DFT results

compound, symmetry, functional, mean atomic volume [A^3/atom]
Au2Bi2In, "P21/m, no. 11", DFT-PBEsol, 25.7